Computed values

| formula | symmetry | case | method | mean distance to the nearest neighbour [Å] | distance between the film's outermost nuclei [Å] | shortest distance between two atoms [Å] |
|---|---|---|---|---|---|---|
| PbSi₂Ge₃(100) surface | I4̄m2, No. 119 | 4.1 Å thick film | DFT-PBE | 2.546 | 3.703 | 2.391 |